Calculated properties

compound  symmetry  system  functional  electron affinity χ [eV]  expt.
SrLaCuSe3  Cmcm  (130) face, terminated by Cu over SrSe, from the bulk band edges  r2SCAN+rVV10  2.81  -
C16H12CdN10S2  P-1  (010) face, terminated by N over C and S, from the bulk band edges  HSE  3.40  -
BiInO3  Pnma  (001) face, terminated by 2 O over O, from the bulk band edges  r²SCAN  2.79  -
Zn2GeSiP4  I-4  (101) face, terminated by P over Zn, from the bulk band edges  HSE  4.12  -
La(SO4)Cl  P2_1/c  (010) face, terminated by O (out of SO2) over Cl, SO (out of SO2), O, O, La, La, O, O and SO2, from the bulk band edges  r²SCAN  3.95  -
orthorhombic-I ZrO2  -  (001) face, terminated by O over O and Zr, from the bulk band edges  HSE  3.50  ZrO2 (phase not stated): electron affinity = 2.5 eV
tetragonal Sr2NiWO6  -  (001) face, terminated by NiWO4 over Sr2O2, from the bulk band edges  HSE  2.65  -
TcSbO2F8  P21/c  (10-1) surface, ending in 2 F over F, from the bulk band edges  r2SCAN+rVV10  6.79  -
MnFe(PO4)2  Pmn21  (100) surface, ending in 2 O over MnFeP2O4, from the bulk band edges  r2SCAN+U  6.62  -
TlAgTe  Pnma  (100) face, terminated by Tl over Ag, from the bulk band edges  r2SCAN+rVV10  3.48  -
Ba3SrTi4O12  I4mm  (100) surface, ending in half a plane of Ti4O8 over Ba3SrO4, from the bulk band edges  HSE  3.19  -
Rb4Zr6CCl18  C2/m  (110) face, terminated by Rb over Cl and Cl, from the bulk band edges  HSE  2.92  -
C16H17ClO2Sn  Cc  (010) face, terminated by H over H (out of HC), C2Cl (out of HC4Cl), H (out of H2C), C (out of HC2), HC, HC, HC (out of HC2), HC (out of H2C), O, H, HC2 (out of HC4Cl), H3C, C (out of HC), H and Sn, from the bulk band edges  r2SCAN+rVV10  1.84  -
cinnabar (HgS)  P3_221  (11-20) face, terminated by S over 2 Hg, from the bulk band edges  HSE  4.44  -
Ca3PI3  I4_132  (310) face, terminated by half a layer of I over Ca, from the bulk band edges  r2SCAN+rVV10  2.79  -
PBr7  Pnma  (110) face, terminated by half a layer of Br over half a layer of Br, Br, Br, half a layer of Br, half a layer of Br and P, from the bulk band edges  HSE  4.51  -
Al2WO6  P-31m  (11-20) face, terminated by 3 O over Al2W, from the bulk band edges  HSE  4.98  -
α-MnF4  -  (110) face, terminated by 2 F over half a layer of F, half a layer of F and 2 Mn, from the bulk band edges  HSE  8.51  -
BaPd2Se4  P2_1/m  (201) face, terminated by Se (out of BaPdSe) over 3 Se, BaPd (out of BaPdSe) and 2 Pd, from the bulk band edges  HSE  4.23  -
Bi10Mo3O24  C2  (100) face, terminated by O over Bi and O, from the bulk band edges  r²SCAN  3.47  -
Al3O3N  Pnma  (001) surface, ending in half a plane of Al2O4 over Al, from the bulk band edges  HSE  2.98  -
Bi2MoO6  Cmce  (110) face, terminated by O over Bi, O and MoO2, from the bulk band edges  HSE  6.52  -
AlCrF6  R-3  (10-14) surface, ending in 2 F over AlCrF2, from the bulk band edges  HSE  5.37  -
Ni2FeO2(BO3) ludwigite  -  (111) face, terminated by FeO (out of FeO2B) over O, OB (out of FeO2B) and Ni2O4, from the bulk band edges  HSE  3.51  -
Cu2C3N3H5I2  P-1  (102) face, terminated by H over CN, from the bulk band edges  HSE  2.29  -
ZnBe2S3  Fdd2  (132) surface, ending in ZnBe2S3 over ZnBe2S3, from the bulk band edges  HSE  2.86  -
Hf2MoO6  P-1  (012) face, terminated by O over O and Hf2MoO2, from the bulk band edges  r2SCAN+U  4.82  -
Sc2TeS2  Immm  (001) face, terminated by half a layer of Te over Sc, from the bulk band edges  HSE  5.03  -
Cd2SnGeP4  I-4  (110) surface, ending in P over CdSn, from the bulk band edges  r²SCAN  4.29  -
Cu4Mo5O17  P-1  (001) face, terminated by Cu over O, half a layer of O and O, from the bulk band edges  HSE  4.80  -
cubic LaCuO3  -  (221) face, terminated by half a layer of CuO2 over LaO, from the bulk band edges  r²SCAN  5.13  -
CuSeO4·5H2O  P-1  (011) face, terminated by O (out of OH2) over 2 H (out of OH2) and H, from the bulk band edges  r2SCAN+rVV10  4.93  -